Within r²SCAN+U, Fe₃Na₂O₆ in #12 is found to have a density of 4.07 g/cm³ and an energy above competing phases of 44 meV/atom. AuCuK₂Cl₆ in #12 was studied in r²SCAN+rVV10, where its volume equals 25.9 Å³ per atom. Within r²SCAN+U, FeLi₂BO₄ in #7 is found to have a volume of 9.1 Å³ per atom. Within r2SCAN, InPd₂Sr₂H₄ in #71 (no spin) is found to have a density of 5.76 g/cm³, a cohesive energy of 3.20 eV/atom and a states at Fermi level of 0.303 per eV per atom. LiCu2F6 in C2 was studied in r2SCAN, where its volume equals 10.1 Å³ per atom. Within r2SCAN, V₂CrO₇ in #5 is found to have a density of 3.48 g/cm³, an energy above competing phases of 59 meV/atom, a cohesive energy of 5.61 eV/atom and a states at Fermi level of 0.07 per eV per atom. In₅IrLu in #123 was studied in r2SCAN, where its net moment equals 0.00 μB per atom. Co₂SrO₃ in #36 was studied in r²SCAN+U, where its largest atomic moment equals 2.44 μB, its magnetisation equals 0.00 T and its lead of parallel spins over the best other order equals -43 meV per magnetic atom. Sn₂Zn₂LaSr in #164 was studied in r2SCAN, where its energy of formation equals -0.68 eV per atom. Within PBE, V₃P in #223 is found to have a net moment of 0.00 μB per atom. VMgO₃ in #148 was studied in r2SCAN, where its computed least direct gap equals 0.96 eV. Ga₂Sr₃P₄ in #58 was studied in HSE06, where its net moment equals 0.00 μB per atom. Within r2SCAN, PbInTi₆ in #123 is found to have a net moment of 0.08 μB per atom. AlNiCo₃Si₃ in #146 was studied in r2SCAN, where its net moment equals 0.00 μB per atom. Within PBE, Ta₂TiS₆ in #162 is found to have a density of 4.94 g/cm³, an energy above competing phases of 4 meV/atom, a cohesive energy of 5.58 eV/atom and a states at Fermi level of 0.42 per eV per atom. Within PBE+U, TiMnO₄ in #109 is found to have a largest atomic moment of 2.72 μB, a magnetisation of 0.57 T and a lead of parallel spins over the best other order of 2 meV per magnetic atom.